First-principles data

DFT (PBEsol) predicts that potassium zirconium tungsten oxide (K2ZrWO6) [P4/mmm] has an average volume per atom of 13.2 A^3/atom.